{"compound": "MoS2(0001) [R3m]/Ga2AsP(112) [P-4m2] [zincblende (110)] heterojunction", "method": "r2SCAN+rVV10 with HSE06 band edges", "valence band step from the substrate to the film [eV]": -0.22, "conduction band step from the substrate to the film [eV]": -0.56}